DFT results

[r2SCAN ΔSCF] a-InGaZnO4 model prepared by cooling at 270 K/ps, O atom (neighbours Ga at 1.78 Å (which has 4 O), Zn at 1.91 Å (4 O), Zn at 2.03 Å (3 O); 2.67 Å from the defect) at an O vacancy holding one H (charge -1; as H on metal; the missing O was bonded to 1 In, 1 Ga and 2 Zn; nearest metals Zn at 1.8 Å, In at 2.0 Å, Ga at 2.2 Å, Zn at 2.3 Å and In at 3.4 Å) (remark: not checked against measurements; a learned potential made the glass; it may ionize in a larger cell; metals trap two of the electrons, and in HSE06 such forms are almost never as stable as charge +1; includes a lasting rearrangement of the glass; without the cell's charged background, about 0.2 eV higher per unit of positive charge): ΔBE(O 1s) relative to the O mean in the defect-free film = -0.25 eV